Simulation summary

Ta(OMe)5 adsorbed on α-cristobalite SiO2(101) with 4.9 single silanols per nm², coverage 0.61 per nm², intact; ωB97M-V//r2SCAN+rVV10 (remark: the same calculation in r2SCAN+rVV10 missed its lab check; counts from the monomer, though the vapour can be largely dimers); adsorbate binding energy Eb (more negative = stronger binding) -1.41 eV
SiH4 on clean MgO(100), adsorbed without dissociation, 0.71/nm²; rev-vdW-DF2//r2SCAN+rVV10 (remark: not checked against measurements); adsorbate binding energy Eb (more negative = stronger binding) -0.25 eV
adsorbed AlCl3 on β-Si3N4(0001) with surface Si–H and NH densities of 6.0 and 6.0 nm⁻², adsorbed without dissociation, 0.67/nm²; HSE06-D3//r2SCAN+rVV10 (remark: not checked against measurements; counts from the monomer, though the vapour can be largely dimers); adsorbate binding energy Eb (more negative = stronger binding) -1.78 eV
Al(CH3)3 adsorbed on Al-terminated θ-CuAl2(001) precovered with 1.6 hfac per nm², 1.83 nm² cell, hfac: hexafluoroacetylacetonate; RPBE//rev-vdW-DF2 (remark: the same calculation in rev-vdW-DF2 missed its lab check on clean surfaces; the surface itself rearranges); adsorption energy ΔE_ads (exothermic negative) -0.02 eV
CH3NH2 adsorbed on the Si-terminated C54 TiSi2(111) surface; optB88-vdW//rev-vdW-DF2 (remark: the same calculation in rev-vdW-DF2 missed its lab check); adsorption energy ΔE_ads (exothermic negative) -0.87 eV; formation energy taking CH4(g), NH3(g) and H2(g) as reference states 0.16 eV
iPrOH adsorbed on AlN(0001), with NH2 on three in four of the top Al atoms and NH3 on the rest, adsorbed without dissociation, 1.00/nm²; RPBE-D3//r2SCAN+rVV10 (remark: not checked against measurements; the slab has an unscreened polarization field); adsorbate binding energy Eb (more negative = stronger binding) -0.48 eV
PhSH adsorbed on amorphous Al2O3 with 7.2 OH per nm², adsorbed without dissociation, 0.90/nm²; RPBE-D3//r2SCAN+rVV10 (remark: not checked against measurements; one small patch, and a learned potential made the glass; the surface is metastable, as it has a lower form); adsorbate binding energy Eb (more negative = stronger binding) -1.06 eV
hydroxylated monoclinic ZrO2(-111) (4.5 bridging OH per nm²) with adsorbed NH, adsorbed without dissociation, 0.75/nm²; HSE06-D3//r2SCAN+rVV10 (remark: not checked against measurements); adsorbate binding energy Eb (more negative = stronger binding) -2.18 eV
AlMe3 adsorbed on chlorinated monoclinic HfO2(-111), with 2.3 terminal Cl and 6.9 bridging Cl per nm², adsorbed without dissociation, 0.76/nm²; RPA+rSE@PBEsol//r2SCAN+rVV10 (remark: not checked against measurements; counts from the monomer, though the vapour can be largely dimers); adsorbate binding energy Eb (more negative = stronger binding) -0.59 eV
AlI3/NiAl(110) adsorption system (Al/Ni-terminated, 12.8 Al/nm² preadsorbed), supercell area of 0.94 nm²; r2SCAN+rVV10//rev-vdW-DF2 (remark: the same calculation in rev-vdW-DF2 missed its lab check on clean surfaces); adsorption energy ΔE_ads (exothermic negative) -1.81 eV
BH2OC(CH3)(CHC(CH3)(O)) surface species on Mo(110); RPBE//rev-vdW-DF2 (remark: the same calculation in rev-vdW-DF2 missed its lab check); adsorption energy ΔE_ads (exothermic negative) -1.35 eV; ΔE_form (ref. BH3(g), H2O(g), CH4(g), H2(g)) 3.29 eV
BuSH adsorbed on bare monoclinic WO3(001), coverage 0.92 per nm², intact; rev-vdW-DF2//r2SCAN+rVV10 (remark: not checked against measurements); adsorbate binding energy Eb (more negative = stronger binding) -1.07 eV